DFT results

We ran WC on rhombohedral Ga6ScAlO12 (R-3) (remark: doubtful: it includes the strain energy of another functional's geometry) and found that its energy of mixing ΔE_mix (reference states: Ga3ScO6 and Ga3AlO6, both in space group R-3) is -5.153 meV atom⁻¹.